Calculated properties

formula	space group	case	method	remark	result
alpha-quartz SiO$_2$	-	complex of the Cu interstitial and B substituting for Si, M$_{tot}$ = 1 μ_B at q = -1, M$_{tot}$ = 0 μ_B at q = -2, metastable state at q = -1	r2SCAN + one-dimensional multiphonon theory with HSE06 coupling	it has rearranged away from the named sites; one charge is never the lowest (negative U); the repulsion is overstated; such values missed their lab check badly, and real capture can be far faster	electron capture cross-section σ$_n$ at 300 K via direct multiphonon emission, defect charge q = -1 before capture 3.2e-24 cm²
zincblende Si$_{0.5}$Ge$_{0.5}$	F$\bar{4}$3m, cubic	complex of the O interstitial and the Ge vacancy, alloy with ordered site occupancy, spin-only moment 1 μ_B at charge state -1, 0 μ_B at charge state -2	HISS	the same atoms are lower as another defect; this method missed its lab check	(2-/-) charge transition level above the VBM 1.06 eV; (2-/-) charge transition level below the CBM 0.29 eV
Al4Sb3As	P-43m	O on Sb's site, an ordered alloy	r2SCAN+rVV10	-	QTAIM charge of the O atom with the defect in the +1 charge state -1.79 e; QTAIM charge of the O atom with the defect in the -1 charge state -1.73 e
amorphous gallium zinc oxide with an atomic Ga:Zn ratio of 2:1	-	O atom (bonded to 2 Ga and 1 Zn; 3.02 Å from the defect) at an O vacancy with one H 3.4 Å away (charge +1; as H on metal; the missing O was bonded to 2 Ga and 1 Zn; the metals nearest to the vacant site are Ga at 1.7 Å, Ga at 2.0 Å, Zn at 2.1 Å, Ga at 3.3 Å and Zn at 3.4 Å)	DFT (r2SCAN)	not checked against measurements; a learned potential made the glass; without the cell's charged background, about 0.2 eV higher per unit of positive charge; with the core hole its sign may differ	initial-state chemical shift of the O 1s binding energy from its mean in the defect-free film 0.02 eV; initial-state ΔBE(O 1s) vs. the same atom without the defect 0.29 eV
AlP (F-43m) with C on 6.25% of the Al sites (1.5×10²¹ cm⁻³)	-	periodic array of neutral dopants, at the undoped r2SCAN lattice, no spin-orbit coupling	DFT (r2SCAN)	not checked against measurements	host-core-aligned shift of the valence band maximum (VBM) with doping 0.068 eV; VBM spectral weight 94 %; C-projected weight of the valence-band edge 0.8 %; spin splitting at the top of the valence band (E$_{minority}$ − E$_{majority}$) 0.025 eV; shift of the conduction band minimum on doping, referenced to the host atomic cores 0.002 eV; fraction of spectral weight preserved at the conduction band edge 92 %
amorphous InGaZnO4 with 6.9 OH per nm²	-	surface Ga atom (bonded to 4 O, and to O of the adsorbate; 1.1 Å below the adsorbate-free surface's top heavy atom) beside the adsorbed product of the step O-MoF5* + H2O → O-MoF4(OH)* + HF (earlier: MoF6 binds at O-H and loses F as HF), coverage 0.86 per nm²	PBEsol ΔSCF on r2SCAN+rVV10 geometries	its lab check passed, but had no case like this; one small patch, and a learned potential made the glass; the surface is metastable, as it has a lower form; the product may have lower forms	gallium 2p3/2 core-electron binding energy shift (ΔCEBE) from the same level in the substrate 0.51 eV
Si$_2$N$_2$O	Cmc2$_1$, orthorhombic	cleavage on the (110) plane, sinoite, axes with c < b < a, cut at a 1.47 Å gap between atomic planes, both slabs ending in N	r2SCAN+rVV10 on r2SCAN geometries	not checked against measurements	relaxed work of separation W$_{sep}$ in the 1×1 surface cell (both surfaces combined) 4.34 J/m^2; unrelaxed cleavage energy (total for both faces) 6.00 J/m^2; maximum traction under rigid separation (estimated at the r2SCAN peak-traction opening) 45.7 GPa
5-fold site on the GaF$_3$(01$\bar{1}$2) surface	-	reaction Ga* + 3 F* + 2 H2O(g) → Ga vacancy + GaF(OH)2(g) + 2 HF(g) at a top Ga atom (originally bonded to 5 F), 2.01 nm² slab cell	ωB97M-V//r2SCAN+rVV10	r2SCAN+rVV10 missed its lab check on which materials etch	overall reaction energy per atom removed 4.92 eV
wurtzite GaN	-	Ca substituting for Ga, charge 0, spin 1/2, about Cs symmetry, nucleus: Ca with 4 N at 2.20 to 2.26 Å, part of the defect, 2.26 Å from the atom with the most spin	PBEsol on HSE06 geometries	the isotropic part lacks core polarization	A$_{iso}$(⁴³Ca) 4.50 MHz; anisotropic ⁴³Ca hyperfine constant b (A∥ = a + 2b) -4.43 MHz
ordered In$_{0.25}$Al$_{0.75}$As	P$\bar{4}$3m, cubic	S substituting for As, atomically ordered alloy	DD-RSH-CAM	a further charge may be stable; this method missed its lab check	highest thermodynamically stable charge state 1 e; minimum stable charge q$_{min}$ -1 e
Sn at the symmetric [1$\bar{1}$00] tilt grain boundary with (11$\bar{2}$3) boundary plane in hcp Ru	-	solute swapped for a Ru atom 0.6 Å from the plane of the boundary, one per 0.83 nm² of boundary area	DFT (r2SCAN)	this method missed its lab check	solute segregation energy, referenced to a substitutional site in bulk Ru (negative values favour segregation) -0.98 eV
amorphous indium zinc oxide with an atomic In:Zn ratio of 5:1	-	O atom (bonded to 3 In and 1 Zn; 3.47 Å from the defect) at an O vacancy (charge 0; the missing O was bonded to 2 In and 1 Zn; nearest metals Zn at 1.7 Å, In at 2.1 Å, In at 2.5 Å, Zn at 2.7 Å and In at 3.0 Å)	DFT (r2SCAN)	not checked against measurements; a learned potential made the glass; it may ionize in a larger cell; with the core hole its sign may differ	initial-state chemical shift of the O 1s binding energy from its mean in the defect-free film 0.36 eV; initial-state ΔBE(O 1s) vs. the same atom without the defect 0.05 eV
amorphous indium zinc oxide with an atomic In:Zn ratio of 1:1	-	O atom (bonded to 2 In and 2 Zn; 3.49 Å from the defect) at an O vacancy (charge 0; the missing O was bonded to 1 In and 3 Zn; nearest metals In at 1.5 Å, Zn at 1.9 Å, Zn at 2.2 Å, Zn at 2.9 Å and Zn at 3.3 Å)	LAK on r2SCAN geometries	such values missed their lab check; a learned potential made the glass	¹⁷O quadrupole coupling C_Q (eQV_zz/h) -3.39 MHz
Al(Me-amd)(CH$_3$)$_2$ on RhAl(110) terminated by both Al and Rh	-	Me-amd: N,N'-dimethylacetamidinate	r2SCAN+rVV10//rev-vdW-DF2	the same calculation in rev-vdW-DF2 missed its lab check on binding energies	harmonic ΔG$_{ads}$ at 200 °C, 10 Pa -0.22 eV; harmonic ΔG$_{ads}$ at 300 °C, 10 Pa 0.12 eV
additional C atom in a-Ru$_{72}$B$_{28}$	-	in one cell, at the highest saddle of the easiest endless path, with nearby atoms Ru 1.92, Ru 1.96, Ru 2.01, Ru 2.03, Ru 2.05 Å away, without zero-point energy	DFT (r2SCAN)	not checked against measurements; a site's energy may be too low, if the glass itself settled; a most stable site has a host atom moved to another place, and a lower one may have been missed; for H in metallic glasses such barriers are mostly above the measured ones; a learned potential made the glass	activation barrier for diffusion 1.94 eV
Ta	Im$\bar{3}$m, cubic	randomly placed Hf atoms on Ta sites, c = 3.0/100 per lattice site	LDA on PBEsol geometries	-	N(E$_F$) 1.3 states/(eV atom)